Simulation summary

DFT-r2SCAN predicts that monoclinic Cu2HgSiSe3S (Cm) has a F_vib including zero-point energy at 200 K of 3 meV per atom.